With transition-state theory on rev-vdW-DF2//r2SCAN+rVV10, we obtain for MoO2Cl2 adsorbed on a full inhibitor layer of benzenethiol (bound by PhSH + NH2* → C6H5S* + NH3; 3.4 per nm²) on amorphous Si$_{3}$N$_{4}$ with 4.3×10¹⁴ cm⁻² NH$_{2}$ and 4.3×10¹⁴ cm⁻² NH (1.16 nm² surface unit cell, gas-phase pressure of 10 Pa) (remark: not checked against measurements; one patch of a glass that a learned potential made; the slab has a lower form; with estimated vibrations) a log10 of the equilibrium fractional coverage by the intact molecule at 400 °C, ignoring reactions of -10.4.